CuAl5 (I4/mcm, #140) by PET-MAD-S 1.6 (machine-learned potential) => V/N 15.9 Å3/atom
KNaLiVS4 (I-4, #82) by WC => V/N 23.6 Å3/atom
Cu2Ga2SeTe3 (C2, #5), -3.6% biaxial strain in the (001) plane by DFT (PBEsol) => V/N 24.4 Å3/atom
CsMgSb (P4/nmm, #129) by DFT (r2SCAN) => V/N 36.7 Å3/atom
Ti6ZnSn (Pm-3) by DFT (r2SCAN) => V/N 17.0 Å3/atom
TiRuFeAl (I-4m2) by PET-OMat-S (machine-learned potential) => V/N 13.3 Å3/atom
Sc2GeSe (R-3m, #166) by DFT (PBEsol) => V/N 20.1 Å3/atom
LuAl (Pm-3m, #221), +0.8% uniaxial strain along [001] by DFT (r2SCAN) => V/N 21.3 Å3/atom
ordered Sn0.4Si0.5Ge0.1 (Imm2, #44) by r2SCAN+rVV10 => V/N 25.6 Å3/atom
TiMo2SiC2 (P63/mmc, #194) by r2SCAN+SOC => V/N 11.7 Å3/atom
Mg3Zn2Se5 (R-3m) by SOGGA => V/N 19.3 Å3/atom
Sr2MgSbAs (Cmc21) by PET-OMat-S (machine-learned potential) => V/N 32.0 Å3/atom